DFT results

formula & space group & system & theory & remark & result \\
\hline
monoclinic zirconia & - & complex of Cl on the O site and Y on the Zr site, charge -1, spin 1/2, on the O site with 3 Zr at a mean 2.09 Å, about C1 symmetry, nucleus: O with 4 Zr at 2.15 to 2.29 Å, 3.76 Å from the atom with the most spin & r2SCAN on HSE06 geometries & in a test radical the isotropic part was over 25% off the all-electron value & ¹⁷O A_iso -2.57 MHz; A_dip(¹⁷O) (A∥ = A_iso + 2A_dip) -2.44 MHz \\
m-hafnium oxide & - & complex of Sr on the Hf site and F at an interstitial site, ground-state structure at each charge state q & r²SCAN & not checked against measurements & lowest principal elastic dipole moment at charge -3 and EF = Ev (positive sign: defect expands the lattice) 18.9 eV; elastic dipole P_mid (intermediate eigenvalue, positive for outward expansion of the crystal), charge -3, EF = VBM 21.6 eV; highest principal component of the elastic dipole tensor, P_max (charge state -3, Fermi level at the valence band maximum, positive for expansion of the host) 31.3 eV \\
(CH3)2NNH2 adsorbed on the Ru(0001) surface precovered with 9.8 × 10^14 NH/cm² & - & in-plane cell area 1.02 nm² & rev-vdW-DF2 & - & d_C–N of the adsorbed species 1.46 angstrom; N–N bond length in the adsorbate 1.43 angstrom \\
amorphous Ga2O3 & - & Ga atom (bonded to 5 O; 3.51 Å from the defect) at interstitial H (charge +1; as a hydroxyl; nearest metals Ga at 2.4 Å, Ga at 2.5 Å, Ga at 2.5 Å, Ga at 2.6 Å and Ga at 3.0 Å) & LAK on r2SCAN geometries & such values missed their lab check; a learned potential made the glass & NQCC C_Q for Ga-71 -22.4 MHz \\
α-alumina & - & complex of C on the O site and C on the O site, charge -1, spin 1/2, about C1 symmetry, nucleus: O with 4 Al at 1.83 to 2.10 Å, 3.56 Å from the atom with the most spin & HSE06 & the sign means little, as η is near 1 & oxygen-17 quadrupole coupling constant (QCC) -1.95 MHz; η 0.95 \\
gas-phase dissociative electron attachment e⁻ + BMe2(NC4H8) → BMe(NC4H8) + CH3⁻ & - & ligand: pyrrolidino & PBE0-D3(BJ)//ωB97X-D3(BJ) & not checked against measurements & minimum energy thermochemically required for the reaction at 0 K 4.34 eV \\
ruthenium dioxide & P42/mnm & V_O–C complex, 3-fold Ru-coordinated C, relative to the defect-free host, chemical potentials of diamond and pure O & PBEsol on rescaled r2SCAN geometries & not checked against measurements; run without spin, though r2SCAN would give the crystal moments & E_sol (no ZPE) 3.87 eV \\
cubic yttrium oxide & - & complex of Al on the Y site and a vacancy on the O sublattice, charge -1, spin 1/2, on the Y site with 6 O at a mean 2.28 Å, about C1 symmetry, nucleus: O with 4 Y at 2.25 to 2.34 Å, 4.35 Å from the atom with the most spin & r2SCAN on HSE06 geometries & in a test radical the isotropic part was over 25% off the all-electron value & ¹⁷O A_iso -7.71 MHz; A_dip(¹⁷O) (A∥ = A_iso + 2A_dip) -1.66 MHz \\